Simulation summary

Task: estimate the hybrid DFT (HSE06) result for a complex of a substitutional Si impurity at the As site and a substitutional Si impurity at the As site in ZB gallium arsenide (in its lowest form at each charge) (remark: the pair may not be bound).
Answer: defect relaxation volume in charge state -2 at EF = E_VBM -0.4 Å³, relaxation volume (charge state -2, electron reservoir at the CBM) -37.9 Å³, (dE_f/dε_∥)_min over orientations, (001) biaxial strain, tension positive, q = -2, EF = E_VBM 0 meV/%, largest (most positive) strain derivative of the formation energy among defect orientations, (001) biaxial tension, charge state -2, Fermi level at the valence band maximum 3 meV/%, strain sensitivity of the defect formation energy under [110] uniaxial tensile stress, signed minimum over orientations (q = -2, Fermi level at VBM) 0 meV/% and max. dE_f/dε over orientations (uniaxial stress ∥ [110], tensile ε > 0, q = -2, EF = E_VBM) 1 meV/%

Q: What does DD-r2SCAN give for a complex of a Li interstitial defect and a substitutional In impurity at the Hf site in m-hafnium oxide (in its lowest form at each charge) (remark: not checked against measurements)?
A: The relaxation volume ΔV_rel of the 0 charge state is 5.4 Å³, the rate of change of formation energy with (001) in-plane biaxial tensile strain at charge 0 is -71 meV/% and the ∂E_form/∂ε for [100] uniaxial loading with free lateral relaxation, tensile strain positive, charge 0 is -56 meV/%.

Q: What does DFT (r2SCAN) give for a complex of a substitutional S impurity at the C site and a substitutional O impurity at the C site in 4H-silicon carbide (in its lowest form at each charge) (remark: not checked against measurements)?
A: The defect relaxation volume in charge state +1 at EF = E_VBM is 11.8 Å³, the relaxation volume (charge state +1, electron reservoir at the CBM) is 12.2 Å³, the ∂E^f/∂ε_biax, (001) plane, tensile ε > 0, q = +1, EF = VBM is -354 meV/%, the strain sensitivity of the defect formation energy under [100] uniaxial tensile stress, signed minimum over orientations (q = +1, Fermi level at VBM) is -255 meV/% and the max. dE_f/dε over orientations (uniaxial stress ∥ [100], tensile ε > 0, q = +1, EF = E_VBM) is -62 meV/%.

Q: What does DFT (r2SCAN) give for a complex of a substitutional Zn impurity and a substitutional Sb impurity in diamond cubic silicon in No. 227 (in its lowest form at each charge)?
A: The relaxation volume ΔV_rel of the 0 charge state is 12.9 Å³, the minimum dE_f/dε over defect orientations for biaxial tensile strain in the (001) plane, charge state 0 is -125 meV/%, the maximum dE_f/dε over defect orientations for biaxial tensile strain in the (001) plane, charge state 0 is -86 meV/%, the strain sensitivity of the defect formation energy under [110] uniaxial tensile stress, signed minimum over orientations (q = 0) is -79 meV/% and the maximum ∂E_form/∂ε over orientations, uniaxial tension along [110] with lateral relaxation, charge state 0 is -17 meV/%.

Q: What does DD-r2SCAN give for a complex of a substitutional O impurity at the N site and a substitutional Ge impurity at the Si site in β-silicon nitride (in its lowest form at each charge) (remark: not checked against measurements)?
A: The defect relaxation volume in charge state +1 at EF = E_VBM is 2.7 Å³, the relaxation volume (charge state +1, electron reservoir at the CBM) is 4.9 Å³, the ∂E^f/∂ε_biax, (001) plane, tensile ε > 0, q = +1, EF = VBM is -65 meV/%, the strain sensitivity of the defect formation energy under [100] uniaxial tensile stress, signed minimum over orientations (q = +1, Fermi level at VBM) is -27 meV/% and the max. dE_f/dε over orientations (uniaxial stress ∥ [100], tensile ε > 0, q = +1, EF = E_VBM) is -9 meV/%.

Q: What does DFT (r2SCAN) give for B on Ga's site next to Sc on Ga's site in wurtzite GaN in P63mc (in its lowest form at each charge) (remark: not checked against measurements)?
A: The relaxation volume ΔV_rel of the 0 charge state is -7.6 Å³, the rate of change of formation energy with (001) in-plane biaxial tensile strain at charge 0 is 121 meV/%, the strain sensitivity of the defect formation energy under [100] uniaxial tensile stress, signed minimum over orientations (q = 0) is 36 meV/% and the maximum ∂E_form/∂ε over orientations, uniaxial tension along [100] with lateral relaxation, charge state 0 is 51 meV/%.